[r²SCAN on r²SCAN+rVV10 geometries] adsorbate-free W (110) facet, surface W atom (bonded to 10 W, and to O of the adsorbate; 0.1 Å above the adsorbate-free surface's top heavy atom; one of 2 alike) beside reacted MoO2Cl2 (split into ClMoO2 (on W) and Cl (on W)), surface coverage 0.88 nm⁻² (remark: other products may be lower): Bader charge of W (ground state) = 0.49 e, Bader charge of W (with the core hole, counting its charge) = -0.10 e, range of the initial-state W 4f7/2 shifts over the like atoms (highest less lowest) = 0.21 eV